First-principles data

compound & space group & case & theory & remark & result \\
\hline
Ni2AuZn & P4/mmm & neutral Ni vacancy, 32-atom cell, from the pure elements & PBEsol & - & formation energy 0.8 eV \\
SnGeTe3 & Ima2, No. 46 & - & LDA & - & density of states within about 0.4 eV of the Fermi energy 0.368 states/eV per atom \\
Bi3GaS3Te3 & Pm, No. 6 & - & rev-vdW-DF2 & - & ΔH_f -0.3 eV/atom \\
(110)-oriented eta-Mn3N2 surface & - & 4.0 Å thin film & r2SCAN & not the ground state & density of states within about 0.2 eV of the Fermi energy 0.581 states/eV per atom; electron spin polarization in an energy window around E_F 53.90 %; highest spin moment of any atom 3.742 μB \\